DFT results

* monoclinic ZrO$_{2}$, Ti$_{\mathrm{Zr}}$–Ge$_{\mathrm{Zr}}$ pair, most stable geometry for each charge state: hybrid DFT (HSE06) (remark: the pair may not be bound; its two charges lie on unlike sites or axes; not checked against measurements) triple acceptor level (-2/-3) above E$_{v}$ 4.12 eV, pressure coefficient of the (-2/-3) transition level relative to the valence band maximum 26 meV/GPa, d(E$_{C}$ − E$_{T}$)/dp, -2/-3 level -29 meV/GPa